First-principles data

r2SCAN meta-GGA gives TaF (space group P-1, #2) an E_form of -2.0 eV per atom.

r2SCAN+U gives LiMo2O4 (space group Cc) (remark: not an altermagnet) a degree of spin polarisation of a current flowing in the best direction of 0.00 %, a max. AM spin splitting of 0.00 eV and an average altermagnetic spin splitting of 0.000 eV.

r2SCAN meta-GGA predicts that La2VN3 (space group Immm) has a net spin moment of 0.0 μ_B/atom.

r2SCAN meta-GGA predicts that MgZn3S4 (space group R3c, #161) has a V/N of 18 Å³/atom.

r2SCAN meta-GGA gives TiNi5Ge (space group Immm) a computed band gap of 0.0 eV.

r2SCAN meta-GGA gives cubic AlP a net spin moment of 0.0 μ_B/atom.

r2SCAN meta-GGA gives HfMn3Co3Ni (space group R-3m, #166) a G of 97 GPa and a Young modulus of 245 GPa.

r2SCAN meta-GGA predicts that GaSi5 (space group P-3m1, #164) has a net spin moment of 0.0 μ_B/atom.

r2SCAN+U+rVV10 gives MnSnVO6 (space group P2_1/c, #14) a V/N of 11 Å³/atom.

r2SCAN meta-GGA predicts that Cu2Mg3ZnO6 (space group C2/m, #12) has a G of 83 GPa and a Young modulus of 212 GPa.

PBEsol+DMFT at 600 K gives Mn2Zr3O8 (space group P4_332, #212) (double counting: following, bands: pbesol, kelvin: 600) a magnetic-ion share of the DMFT DOS at the gap edge where that share is smaller (0 if gapless or if a wide band sets the gap) of 6 % and a DMFT average long-lived local moment per Mn atom of 4.82 Bohr magnetons.

HSEsol gives Be4Ge5Sb6Se (space group F-43m) a V/N of 23 Å³/atom.